KNaBaSn (F-43m)
functional: TASK
harmonic average of the effective mass of holes over crystal directions: 0.764 m₀